Formula & Space group & System & Method & Result \\
\hline
TiCuAl & P4/nmm & - & HSE06 & DOS within ~0.2 eV of E$_{F}$ 0.504 states/eV per atom \\
HfTi2AlC4 & Pmmm & - & r²SCAN & DOS within ~0.2 eV of E$_{F}$ 0.345 states/eV per atom \\
Ga$_{3}$SbNAs$_{3}$ & Amm2 & same cell size and shape as Ga$_{3}$AlNAs$_{3}$ & HSE06 & DOS within ~0.2 eV of E$_{F}$ 0.277 states/eV per atom \\
Sc$_{4}$NbTe$_{4}$ & C2/m & same cell size and shape as Sc$_{4}$SbTe$_{4}$ & r²SCAN & DOS within ~0.2 eV of E$_{F}$ 0.438 states/eV per atom \\
V$_{2}$TaSn & Cmcm & under biaxial strain of -0.75% in the (001) plane & PBEsol & DOS within ~0.2 eV of E$_{F}$ 0.859 states/eV per atom; strain energy 1.837 meV/atom; mean in-plane stress σ$_{∥}$ (positive = tensile) -2.353 GPa \\
tetragonal Ge2 Hf1 Si2 W1 & P4mm & - & HSE06 & DOS within ~0.2 eV of E$_{F}$ 0.219 states/eV per atom \\
ZrNbV$_{2}$N$_{4}$ & Pmm2 & - & AM05 & DOS within ~0.2 eV of E$_{F}$ 0.481 states/eV per atom \\
Hf2SnS3Te3 & P3m1 & - & EV93 & DOS within ~0.2 eV of E$_{F}$ 0.280 states/eV per atom \\